{"compound": "Al2Ga2N3P", "space_group": "#8", "method": "DFT-PBEsol", "E_form [eV/atom]": -0.69}
{"compound": "CdMnSi", "space_group": "P4/nmm", "method": "DFT-HSE06", "remark": "not the ground state", "lowest Γ-point phonon frequency excluding acoustic modes (imaginary reported as negative) [cm^-1]": 60.75}